Computed values

free-standing (011) slab of polar orthorhombic (Pca21) HfO2 with 5 cation layers, polar axis c, bare
functional: r2SCAN+rVV10
remark: not checked against measurements
mean cation–anion bond length in cation layer 1 (numbered from the positively polarized face): 2.068 angstrom
mean cation–anion bond length in cation layer 2 (numbered from the positively polarized face): 2.138 angstrom
mean cation–anion bond length in cation layer 3 (numbered from the positively polarized face): 2.112 angstrom
mean cation–anion bond length in cation layer 4 (numbered from the positively polarized face): 2.125 angstrom
mean cation–anion bond length in cation layer 5 (numbered from the positively polarized face): 2.080 angstrom

Mo on Ti's site in amorphous Ti35Al15N50, mean over sites
functional: r2SCAN
remark: not checked against measurements; a learned potential made the glass; the electronic state varies in some hops; sites were chosen for an easy hop of the host's atom
ΔE‡ for the hop into a neighboring Ti vacancy: 0.70 eV

a-InGaZnO4 (low density, 5.53 g/cc), O atom (bonded to 1 In, 1 Ga and 2 Zn; 2.60 Å from the defect) at interstitial H (charge -1; as H on metal; nearest metals Zn at 1.8 Å, In at 1.9 Å, Zn at 2.5 Å, Ga at 2.8 Å and In at 3.1 Å)
functional: HSE06 on r2SCAN geometries
remark: such values missed their lab check; a learned potential made the glass; usually not the lowest form at this charge
¹⁷O quadrupolar coupling constant C_Q: 3.93 MHz

CH2CHCH2* -> CH2CCH2* + H* on RhSi(011) with the MnP structure, Si-terminated, in the b < a < c setting
functional: optB88-vdW//rev-vdW-DF2
remark: the same calculation in rev-vdW-DF2 missed its lab check
activation energy from the adsorbed reactant: 1.40 eV

Σ5 [001] symmetric tilt GB with (210) boundary plane in fcc Ag
functional: PBEsol
remark: the same calculation in r2SCAN missed its lab check
grain-boundary energy, γ_GB: 0.707 J/m2

hcp Ru (31-41) twin boundary
functional: PBEsol + Landauer transport
remark: the same calculation in r2SCAN missed its lab check
specific resistance (resistance × area): 0.817 fΩ m²
mean reflection coefficient for electrons: 54.7 %
Landauer conductance per unit area: 0.6691 ×10¹⁵ S/m²

A15 SnMo3
functional: r2SCAN
remark: not checked against measurements
open-sheet share of the Fermi surface area: 76 %
closed hole pocket share of the Fermi surface area: 16 %
contribution of closed electron sheets to the total Fermi surface area: 7 %

gaseous Au(PMe3)⁻, singlet, in loosely held pieces, anion of: (trimethylphosphine)gold
functional: ωB97X-D3(BJ)
gold–phosphorus distance: 4.494 angstrom

quartz (SiO2) (space group P3221), H_{i}–C_{Si} center, charge -1, C1 symmetry, local vibrational mode: the 2nd highest of 6, a bend or wag of H across its bond to C
functional: PBEsol at r2SCAN's lattice
ω_harm: 1442 cm⁻¹

nitrogen substituting for oxygen in amorphous indium gallium zinc oxide (In:Ga:Zn = 2:2:1), at an O site originally bonded to Ga at 1.83 Å, Ga at 1.99 Å, In at 2.14 Å, Fermi level at the conduction band minimum, against ½N2 and ½O2
functional: HISS
remark: a learned potential made the glass; not checked against measurements, and a related check on crystals missed; one site in one model
defect formation energy, q = +1: 6.53 eV
defect formation energy, q = -1: 3.68 eV

(001)-oriented SrMoO3/P4mm-PbTiO3/SrMoO3 heterostructure with MoO2-terminated electrodes under short-circuit boundary conditions, 17 cation planes thick, ending in PbO, cubic perovskite SrMoO3 strained to fit the film, abrupt single-domain model
functional: HSE06 band edges on the r2SCAN+rVV10 line-up
remark: this method missed its lab check; sensitive to the k-mesh; carriers spilled into the film in r2SCAN+rVV10, so barriers and fields reflect a pinned band edge, not the interface
Φ_n (P pointing away from the interface): 0.77 eV
electron barrier height for polarization directed toward the interface: -0.11 eV
Φ_p (P pointing away from the interface): 2.11 eV
p-type Schottky barrier with polarisation pointing towards the interface: 3.00 eV

pseudomorphic Ni on Al(111)
functional: PBEsol
remark: the same calculation in r2SCAN+rVV10 missed its lab check on wetting
energy per atom to add ML 1, referenced to strain-free bulk metal (negative if wetting): 0.17 eV
differential formation energy per atom of monolayer 2 (reference: unstrained bulk metal): 0.61 eV
differential formation energy per atom of monolayer 3 (reference: unstrained bulk metal): 0.35 eV
Δγ for the first monolayer, bulk-metal reference: 0.39 J/m2
average energy per atom to desorb the whole first monolayer as free atoms: 5.29 eV
first-monolayer subsurface energy relative to the surface overlayer, per atom (negative if burial is favoured): -0.90 eV

Ru occupying Al sites at the coincidence-lattice interface of RuAl(110) against Ta-terminated TaN(0001) (WC structure), one antisite atom per 1.51 nm², matched at 6:10 surface cells, rotated by 24.7°, TaN strained by 1.6% and -0.5%
functional: r2SCAN
remark: not checked against measurements; an idealized interface, with no sites tried inside the TaN; the host has moments that may be an artifact; may not be fully relaxed; the conductor would break within itself first
E_seg^FS, antisite from bulk RuAl to the RuAl fracture surface (negative = binding): -0.17 eV

Ti2N (space group P42/mnm), Ru diffusion via vacancies, on Ti's site, paired with a vacancy of Ti
functional: r2SCAN
remark: this method missed its lab check
E_a for diffusion at constant c_v: 2.30 eV

(1 0 0)//(3 -2 6) asymmetric boundary (77°) in MnP-structured NiSi
functional: RPBE
remark: not checked against measurements
grain-boundary energy γ_GB: 1.06 J/m2

the gas-phase dissociation PBr2 → PBr + Br
functional: B2GP-PLYP-D3(BJ)//ωB97X-D3(BJ)
remark: not checked against measurements
bond dissociation energy D_0: 2.63 eV

SiO2/Si(001) (model 3), Si atom (bonded to 1 F at 1.59 Å, 1 O at 1.62 Å and 2 Si at 2.33 to 2.36 Å; bonded to the added F; 0.8 Å into the Si from the interface) at a Si dangling bond (backed by two Si and one O) with added F (charge 0; 0.2 Å into the Si from the interface) in a stack
functional: HSE06
remark: one small model of the interface
IAO partial charge on Si in the ground state: 1.12 e

disordered RuO2/Ru(0001) with 3.8 OH nm⁻², a stand-in for ruthenium's native oxide, reaction Ru(tmm)(CO)3 → Ru(tmm)(CO)2* + CO (Ru(tmm)(CO)3 = tricarbonyl(trimethylenemethane)ruthenium) at a full inhibitor layer of acetic acid (bound by AcOH + OH* → C2H3O2* + H2O; 3.8 per nm²), less one molecule per cell,, 1.57 nm² cell, gas at 10 Pa
functional: transition-state theory on r2SCAN+rVV10
remark: not checked against measurements; from a constrained structure, not a true saddle; one patch of a glass that a learned potential made; the reference layer relaxed to a lower form; the true top may be higher; with estimated vibrations
log₁₀ of the net reaction rate per surface site (s⁻¹) at 150 °C, side reactions ignored: -7.6
log₁₀ of the net reaction rate per surface site (s⁻¹) at 250 °C, side reactions ignored: -6.3
log₁₀ of the net reaction rate per surface site (s⁻¹) at 350 °C, side reactions ignored: -5.4

Al (space group Fm-3m), interstitial O paired with Ru substituting for Al, 108-site supercell, 3.37 Å apart, sharing 2 host neighbours, O beside 4 Al
functional: r2SCAN
change in total relaxation volume on association of the two defects: 0.4 Å^3
maximum host-atom displacement: 0.16 angstrom
net Bader charge of ruthenium: -3.33 e
shortest ruthenium-aluminum distance: 2.73 angstrom
displacement of Ru from the ideal lattice site: 0.03 angstrom
net Bader charge of oxygen: -1.86 e

amorphous Al2O3 with 7.2 OH per 100 Å² of surface, reaction O-[C4H12NSi]* + MoCp2H2 → O-MoH(C5H5)2* + [C4H12NSi]H (MoCp2H2 = bis(cyclopentadienyl)dihydridomolybdenum) at a full inhibitor layer of bis(dimethylamino)dimethylsilane (bound by SiMe2(NMe2)2 + H* → SiC4H12N* + C2H7N; 1.8 per nm²), less one molecule per cell,, 1.11 nm² cell
functional: ωB97M-V//r2SCAN+rVV10
remark: not checked against measurements; from a constrained structure, not a true saddle; one patch of a glass that a learned potential made; the slab has a lower form
transition-state energy referenced to the reactants at infinite separation: 2.22 eV
activation barrier from the adsorbed state: 3.46 eV

Mo(311) surface (space group Im-3m), unreconstructed, vicinal to (211)
functional: LDA on rescaled PBEsol geometries
remark: not checked against measurements
surface energy: 3.6 J/m2
experiment: Mo (bcc, Im-3m): mean surface energy = 2.2 J/m²

Al7BN8 (space group Cm), Na on B's site, an ordered alloy
functional: DD-RSH-CAM
most positive stable charge: 1 e
q_min (lowest stable charge state): -2 e

gaseous TiCl2(OEt), name: dichloro(ethoxo)titanium
functional: ωB97M-V//ωB97X-D3(BJ)
remark: spin-contaminated
E(anion//anion) − E(anion//neutral): -0.43 eV

Cu at the Σ3 (112)[1-10] symmetric tilt grain boundary in fcc Ir, one solute atom per 0.72 nm²
functional: PBEsol
remark: only its sign in r2SCAN was checked against measurements
Rice-Wang change in cleavage work per impurity atom (negative when embrittling), impurity at its minimum-energy site on either cleaved surface: -0.76 eV